Computed values

formula  symmetry  system  theory  remark  result
BaSrMnO4  I4mm  -  r2SCAN  -  lattice constant a 3.855 Å; unit-cell edge length c 12.92 Å
Sn2Te3  R-3m  neutral H at an interstitial site (H_i), supercell of 35 atoms  r²SCAN+rVV10  -  maximum atomic displacement in the host lattice 0.205 Å
TiNi8  I4/mmm  -  SOGGA  -  net spin moment 0.22 μB/atom
CaRhCoP2  I-4m2  -  PBEsol+DMFT  -  highest long-lived on-site d-electron moment in the paramagnetic (PM) phase 0.374 μ_B; maximum instantaneous local moment of a d shell 1.406 μ_B; quasiparticle mass renormalization 1.468
Sr2Au3AgAl4  C222  Zn substituting for Al (site 3 of 3), 1 in 12  r²SCAN+SOC  -  D(E) averaged from about 0.4 eV below to about 0.4 eV above E_F 0.456 states/eV per atom
Lu3AlO6  R-3  -  PBEsol  -  theoretical width of the largest electronic gap close to E_F 4.266 eV; theoretical E_gap (HOMO-LUMO) 4.266 eV
Rb3As2  C2/c  (1 1 0) facet, 12.6 Å thick  N12  -  work function Φ 1.56 eV
HfTi5In6  Immm  -  HSE12  -  theoretical band gap 0.00 eV
LaNi9In2  P4/mbm  (1 0 0) facet, 4.1 Å thick  optPBE-vdW  -  D(E) averaged from about 0.2 eV below to about 0.2 eV above E_F 1.189 states/eV per atom; spin polarization around the Fermi energy -43.13 %; largest on-site spin moment 0.437 μ_B
15R-ZnS  -  Nb on the Zn site (Nb_Zn) (site 4 of 5), 20% Nb doping  r2SCAN  doubtful: the moment doesn't fit the electron count, so bands are partly filled on this k-mesh  M_tot per cell 1.49 μ_B; largest on-site spin moment 0.999 μ_B
HfCrS2Te2  P2/m  two-dimensional (2D) nanosheet, 2-layer slab  rev-vdW-DF2  -  ⟨d_NN⟩ 2.534 Å; thickness between the outermost atoms 10.22 Å; average interlayer spacing 6.377 Å
ordered Sc0.875Ga0.125N  C2/m  neutral Sc vacancy defect (v_Sc) (site 4 of 4), supercell of 32 atoms  r2SCAN  -  mean outward displacement of first-shell atoms from the defect site 0.151 Å; maximum atomic displacement in the host lattice 0.173 Å
CuRe2Co3Si3  Amm2  -  MACE-MPA-0 (machine-learned potential)  doubtful: it relaxed to a cell whose proportions differ from the given one's by over 8%  V/N 11.9 Å^3/atom
VNi3  -  (10-10)-oriented slab, thickness of about 8 Å, with substitution of the outermost Ni by Pd  r2SCAN  -  D(E) averaged from about 0.2 eV below to about 0.2 eV above E_F 0.736 states/eV per atom
ordered Cs1.5Rb0.5NaAs  P3m1  -  WC  -  theoretical band gap 0.30 eV
Y8RuCu2  -  (110) film, about 10 Å thick (on the ordered crystal's own axes)  TASK  -  D(E) averaged from about 0.2 eV below to about 0.2 eV above E_F 0.898 states/eV per atom